At the r2SCAN ΔSCF on r2SCAN+rVV10 geometries level, an O atom (bonded to Mo, and to Si of the surface) of intact adsorbed MoO2Cl2 on bare Si0.5Ge0.5(100) in the p(2×2) buckled-dimer reconstruction (surface concentration Γ = 0.82 nm⁻²) (remark: its lab check passed, but had no case like this; one random arrangement of the alloy; at best metastable, as a reacted form is lower; less sure, as electrons probably drifted into a level that the hole pulls down) shows a core-level O 1s binding energy (from the vacuum level of the adsorbate-free surface, calibrated to one measured line) of 536.05 eV.
According to r2SCAN+rVV10, the band of the rock of CH3 bonded to C (mixed with the twist of CH2 bonded to C and Ir; twist of CH2 bonded to C and Zn; the highest in wavenumber of 3 such; 2 modes per cell) at the reacting site before the step ZnEt* → Zn* + Et* (earlier: ZnEt2 dissociates at its bond to Et) on adsorbate-free Ir(111) (in-plane cell area of 1.0 nm²) (remark: not checked against measurements; noisy force constants) has an infrared intensity (per cell, field normal to the surface) of 0.0 km/mol.
At the HSE06 on r2SCAN geometries level, an O atom (bonded to 1 In and 4 Zn; to 1 In and 3 Zn without the defect; 3.64 Å from the defect) at an O vacancy holding one H (charge -1; as H on metal; the missing O was bonded to 2 In and 2 Zn; nearest metals Zn at 1.9 Å, In at 1.9 Å, Zn at 2.1 Å, In at 2.4 Å and Zn at 2.7 Å) in a-In-Zn-O (cation ratio In:Zn = 1:3) (remark: such values missed their lab check; a learned potential made the glass; it may ionize in a larger cell; metals trap two of the electrons, and in HSE06 such forms are almost never as stable as charge +1) shows a quadrupole coupling C_Q of ¹⁷O of 2.33 MHz.
According to hybrid DFT (HSE06), substitutional F on the O site next to substitutional Li on the Zn site in GaInO4Zn (P2/m, No. 10) (cation-ordered structure, O site coordinated by 3 In + 1 Zn, average distance 2.12 Å, total magnetic moment 1 μB for q = +1 and 0 μB for q = 0, metastable configuration for q = +1) (remark: such values missed their lab check) has an effective phonon energy (charge +1, along the +1/0 configuration coordinate) of 28 meV, a relaxation energy (charge 0, from the geometry of charge +1) of 1.19 eV, a Huang Rhys factor (charge 0, from the geometry of charge +1) of 31, an effective phonon energy (charge 0, along the +1/0 configuration coordinate) of 34 meV and an emission width at 0 K (electron capture at charge +1) of 0.54 eV.
At the r2SCAN on HSE06 geometries level, substitutional Si on the Y site next to the O vacancy in cubic O3Y2 (Ia-3, No. 206) (charge +2, spin 1/2, on the Y site with 6 O at a mean 2.28 Å, about C1 symmetry, nucleus: Y with 5 O at 2.20 to 2.51 Å, 4.01 Å from the atom with the most spin) (remark: hardly checked against measurements for such a metal; the orbital term is left out, and may be large; the isotropic part lacks core polarization) shows an isotropic ⁸⁹Y hyperfine coupling a of -67.6 MHz and an axial ⁸⁹Y hyperfine coupling b (A∥ = a + 2b) of -6.16 MHz.
At the HSE06 on r2SCAN geometries level, heavily doped InSb (F-43m) with 3.12% substitution of In by Ge ([Ge] = 4.5×10²⁰ cm⁻³) (periodically arranged neutral impurities, cell dimensions from r2SCAN+rVV10 for the undoped crystal, no spin-orbit interaction) (remark: not checked against measurements) shows a shift on doping of the lowest level into which the conduction band edge splits of -0.252 eV, a spectral weight of the lowest level into which the conduction band edge splits of 77 %, a shift on doping of the second-lowest level into which the conduction band edge splits of 0.412 eV and a spectral weight of the second-lowest level into which the conduction band edge splits of 19 %.
At the DFT (r2SCAN) level, Th hopping along the coincidence-site interface of Ir(111) with Si-terminated cubic 3C-SiC(111) (lattices matched 4:3 by surface cells, in-plane rotation 30°, SiC lattice strained to fit by 1.9% and 1.9%) (remark: this method missed its lab check; an idealized interface) shows a migration barrier of the pair of substitutional Th and a vacancy on Ir sites (along [-101]) of 3.29 eV and a migration barrier of the pair of substitutional Th and a vacancy on Ir sites (along [1-21]) of 3.29 eV.
According to RPBE, Ta_Ru at the Σ3 (111)[1-10] STGB in CsCl-type RuAl (solute concentration at the boundary of 1 atom/0.62 nm²) (remark: not checked against measurements; the fracture surfaces are metastable) has a Rice-Wang change in the work of separation per solute atom (negative if embrittling) (solute at its most stable site on either fracture surface) of -1.20 eV.
According to ωB97X-D3(BJ), gaseous PtMe3(NH2)⁺ (doublet, cation of: amidotrimethylplatinum) has a Hirshfeld spin population on the amido ligand of 0.84.
At the DFT (PBEsol) level, antipolar Hf0.5Zr0.5O2, orthorhombic, SG 61 (Pbca) (Hf16Zr16O64 SQS supercell, one configuration, matched to the polar phase's (101) plane at +2% biaxial strain, own lowest-energy orientation) (remark: not checked against measurements) shows a shortest edge of the pseudocubic cell of 5.037 Å, a middle edge of the pseudocubic cell of 5.135 Å and a longest edge of the pseudocubic cell of 5.264 Å.
According to r2SCAN+rVV10, the etch step (*CH2)2(*O)SiF + CH3F(g) → (*CH2)2SiF2 + *OCH3 (CH3F breaking the Si-O back bond; CH2 in place of two of the site's O neighbours) on low-cristobalite SiO2(101) carrying 4.9 single silanol (≡Si–OH) sites per nm² (simulation cell of 1.63 nm²) has a computed gap of the thin slab with its surface states (before the step) of 6.29 eV and a computed gap of the thin slab with its surface states (after the step, with any gaseous product gone) of 6.10 eV.
At the DD-r2SCAN level, substitutional Al on the Sn site next to substitutional Al on the Sn site in rutile O2Sn (P42/mnm, No. 136) (most favourable atomic arrangement for each defect charge) (remark: the pair may not be bound; not checked against measurements) shows a lowest principal value of the elastic dipole (positive if it expands the crystal) (charge -2, Fermi level at the valence band top) of -27.6 eV, a middle principal value of the elastic dipole (positive if it expands the crystal) (charge -2, Fermi level at the valence band top) of -17.8 eV and a highest principal value of the elastic dipole (positive if it expands the crystal) (charge -2, Fermi level at the valence band top) of -16.8 eV.
At the DFT (r2SCAN) level, substitutional Sc on the Al site next to the Al vacancy in wurtzite AlN (P63mc, No. 186) (total magnetic moment 2 μB for q = -1 and 1 μB for q = -2) (remark: such values missed their lab check) shows a relaxation energy (charge -1, from the geometry of charge -2) of 0.57 eV, a Huang Rhys factor (charge -1, from the geometry of charge -2) of 9.3, an effective phonon energy (charge -1, along the -1/-2 configuration coordinate) of 49 meV, a relaxation energy (charge -2, from the geometry of charge -1) of 0.54 eV, a Huang Rhys factor (charge -2, from the geometry of charge -1) of 8.6 and an effective phonon energy (charge -2, along the -1/-2 configuration coordinate) of 50 meV.
At the DFT (r2SCAN) level, a Si dangling bond (backed by two O and one Si) near the interface of SiO2 on Si(111) (1.4 Å into the amorphous SiO2 from interface 1, total charge 0, reaction: Si• + H2O → Si-OH + H) (remark: one path at one site in one model; the bonds that change differ from those named; the released atom ends up bonded, not free; an end point may not be fully relaxed; only one step of a longer route, starting from an intermediate; not checked against measurements) shows an energy of the transition state relative to the neutral dangling bond alone and H2O in the gas of -0.53 eV and an energy of the final state relative to the neutral dangling bond alone and H2O in the gas of -1.20 eV.
At the rev-vdW-DF2 level, the reaction AlH(CH3)2* → Al(CH3)2* + H* on Al-terminated γ-TiAl(110) precovered with 8.8 Cl per nm² (1.37 nm² cell) (remark: this method missed its lab check on clean surfaces' barriers; the layer has a lower arrangement that the search missed; the surface itself rearranges; counts from the reactant's rearranged layer; the top may be too high, as its layer is in a higher form than the reactant's; the search may have missed a lower arrangement of the layer; may include a further rebuilding of the surface; the layer is metastable; it binds differently on the clean surface) shows an energy of the transition state less that on the clean surface, both relative to the gas of 0.66 eV.
At the PBE0-D3(BJ) on r2SCAN+rVV10 geometries level, the reaction W-O + H2O → W-OH + H-O of one molecule with one W-O bond in amorphous phase of WO3 (typical site: r(W–O) = 1.69 Å, attacked W bonded to 5 O, leaving O bonded to 1 W) (remark: a learned potential made the glass; its cells are open ones, with large voids; the attacked bond doesn't fully break) shows a computed gap of the cell at Γ (at the transition state) of 4.21 eV and a computed gap of the cell at Γ (in the product) of 4.54 eV.